Calculated properties

We ran optB88-vdW on rev-vdW-DF2 geometries on an ordered monolayer of the alcohol C10H5F17O (R-OH → RO* + ½ H2, R = 1H,1H,2H,2H-perfluorodecyl) on pristine Ir(111) (3.14 molecules/nm², 2 per cell) (remark: this kind of calculation missed its lab check; such changes were mostly too negative; noisy by about 0.05 eV) and found that its Φ_coated − Φ_uncoated is 0.05 eV.
When an ordered monolayer of the alcohol C18H38O (R-OH → RO* + H*, R = octadecyl, H* on a surface anion) on adsorbate-free rutile-type GeO2(110) (3.74 molecules/nm², 2 per cell) is calculated with r2SCAN+rVV10 on rev-vdW-DF2 geometries (remark: this kind of calculation missed its lab check; sensitive to the slab's thickness; such changes were mostly too negative; protons moved, so the layer isn't quite the equation's product), the work function change upon coating (vacuum level shift, no band bending) is -2.33 eV.
We ran optB88-vdW on rev-vdW-DF2 geometries on an ordered monolayer of the thiol C18H38S (R-SH → RS* + ½ H2, R = octadecyl) on clean Ta-terminated θ-TaN(0001) (5.38 molecules/nm², 2 per cell) (remark: this kind of calculation missed its lab check; such changes were mostly too negative; noisy by about 0.05 eV) and found that its Φ_coated − Φ_uncoated is -2.55 eV.
We ran rev-vdW-DF2 on an ordered monolayer of the carboxylic acid C19H38O2 (R-COOH → RCOO* + ½ H2, R = octadecyl) on bare CoSi2(111), ending in a Si-Co-Si trilayer (3.28 molecules/nm², 2 per cell) (remark: this kind of calculation missed its lab check; such changes were mostly too negative) and found that its Φ_coated − Φ_uncoated is -2.23 eV.
When an ordered monolayer of the thiol C6H5F9S (R-SH → RS* + H*, R = 1H,1H,2H,2H-perfluorohexyl, H* on a surface anion) on bare AlN(10-10) (2.59 molecules per nm², 2 per cell) is calculated with BEEF-vdW on rev-vdW-DF2 geometries (remark: this kind of calculation missed its lab check; such changes were mostly too negative), the work function change upon coating (vacuum level shift, no band bending) is 0.21 eV.
We ran optB88-vdW on rev-vdW-DF2 geometries on an ordered monolayer of the thiol C11H24OS (R-SH → RS* + H*, R = 11-hydroxyundecyl, H* on a surface anion) on adsorbate-free rutile-type TiO2(110) (2.61 molecules/nm², 1 per cell) (remark: this kind of calculation missed its lab check; sensitive to the slab's thickness; such changes were mostly too negative) and found that its work function change upon coating (vacuum level shift, no band bending) is -1.36 eV.
We ran rev-vdW-DF2 on an ordered monolayer of the alkyne C14H26 (R-C≡CH → RCC* + ½ H2, R = dodecyl) on bare Ag(111) (3.97 molecules per nm², 2 per cell) (remark: this kind of calculation missed its lab check; such changes were mostly too negative) and found that its Φ_coated − Φ_uncoated is -1.36 eV.
When an ordered monolayer of the alcohol C8H18O (R-OH → RO* + ½ H2, R = octyl) on pristine Ni(111) (4.81 molecules/nm², 1 per cell) is calculated with optB88-vdW on rev-vdW-DF2 geometries (remark: this kind of calculation missed its lab check; such changes were mostly too negative; noisy by about 0.05 eV), the Φ_coated − Φ_uncoated is -2.11 eV.
When an ordered monolayer of the carboxylic acid C5H10O2 (R-COOH → RCOO* + H*, R = butyl, H* on a surface anion) on adsorbate-free rutile-type SnO2(110) (4.66 molecules/nm², 2 per cell) is calculated with BEEF-vdW on rev-vdW-DF2 geometries (remark: this kind of calculation missed its lab check; sensitive to the slab's thickness; such changes were mostly too negative; not every molecule is bonded to the surface; protons moved, so the layer isn't quite the equation's product), the work function change upon coating (vacuum level shift, no band bending) is -2.06 eV.
We ran rev-vdW-DF2 on an ordered monolayer of the aminosilane C10H17NSi (O-H* + R-SiMe2(NMe2) → O-SiMe2R* + HNMe2, R = phenyl) on Si(111), with one OH on each top Si atom (3.13 molecules/nm², 2 per cell) (remark: this kind of calculation missed its lab check; such changes were mostly too negative; includes a rearrangement of the surface) and found that its work function change upon coating (vacuum level shift, no band bending) is -0.30 eV.
When an ordered monolayer of the carboxylic acid C3H6O2 (R-COOH → RCOO* + H*, R = ethyl, H* on a surface anion) on adsorbate-free GaN(10-10) (2.43 molecules/nm², 2 per cell) is calculated with BEEF-vdW on rev-vdW-DF2 geometries (remark: this kind of calculation missed its lab check; such changes were mostly too negative), the work function change upon coating (vacuum level shift, no band bending) is -1.28 eV.
When an ordered monolayer of the phosphonic acid C12H27O3P (R-PO(OH)2 → RPO3H* + H*, R = dodecyl, H* on a surface anion) on bare tetragonal SrTiO3(001), SrO-ended (3.3 molecules per nm², 1 per cell) is calculated with r2SCAN+rVV10 on rev-vdW-DF2 geometries (remark: this kind of calculation missed its lab check; such changes were mostly too negative; protons moved, so the layer isn't quite the equation's product; includes a rearrangement of the surface), the work function change upon coating (vacuum level shift, no band bending) is 1.69 eV.